surface reaction SiBr* + H* → HBr* + Si* on the Si-terminated tetragonal MoSi$_{2}$(112) surface by r²SCAN+rVV10//rev-vdW-DF2 (remark: the same calculation in rev-vdW-DF2 missed its lab check; the surface itself rearranges) => E$_{TS}$ − E$_{IS}$, with the reactants adsorbed separately as the initial state 1.59 eV
rearranged form of bare C54-TiSi2(001), after adsorbing 15.3 H per nm², reaction 1/2 H2(g) → H(surface), simulation cell with a 1.57 nm² cross-section parallel to the surface by rev-vdW-DF2//r²SCAN+rVV10 (remark: not checked against measurements; a rebuilt layer, which a real surface needn't reach) => mean energy of reaction for building up this coverage from zero -0.15 eV, incremental reaction energy, averaged from 11.5 per nm² up to this coverage -0.12 eV
β-Si$_{3}$N$_{4}$ (0001) with surface densities of 6.0 nm⁻² for NH$_{2}$ and 6.0 nm⁻² for NH, surface N atom (bonded to 2 H, and to Si of the adsorbate; accepting an H bond from N, donating an H bond to N; 1.0 Å above the adsorbate-free surface's top heavy atom) beside reacted SiF2 (turned into F2H2NSi (with NH2 from the slab, on Si)), θ = 0.67 nm⁻² by r²SCAN+rVV10 (remark: other products may be lower) => bond length d(N-H) 1.01 angstrom, N–Si(ads) bond length 1.70 angstrom, acceptor···H separation in the H bond accepted from N–H 2.32 angstrom, H-bond distance between its own H and the accepting N atom 2.36 angstrom
a shorted capacitor of monoclinic (P21/c) Hf0.5Zr0.5O2 (001) between Ru(0001) electrodes, 8 cation planes thick, ordered alloy, clamped to the polar phase's lattice, twofold axis a along the polar phase's long axis, hcp Ru strained to fit the film, abrupt single-domain model by TASK on r²SCAN+rVV10 geometries (remark: the same calculation in HSE06 missed its lab check; the electrode is strained by up to 5.9%) => (φ$_{n}$,top + φ$_{n}$,bottom)/2 1.62 eV, hole Schottky barrier φ$_{p}$ (top and bottom interface average) 3.52 eV